First-principles data

Q: What does PBEsol on HSE06 geometries give for C on the N site paired with a N-site vacancy in hexagonal boron nitride (at the measured lattice, charge +1, spin 1/2, about Cs symmetry, nucleus: B with 2 N at 1.43 to 1.44 Å and 1 C at 1.54 Å, 1.54 Å from the atom with the most spin)?
A: The isotropic ¹¹B hyperfine coupling constant is -13.6 MHz, the A_dip(¹¹B) (A∥ = A_iso + 2A_dip) is -1.47 MHz, the ¹¹B quadrupolar coupling constant C_Q is 3.74 MHz and the spin density integrated over the atom's Voronoi cell is 0.025 electrons.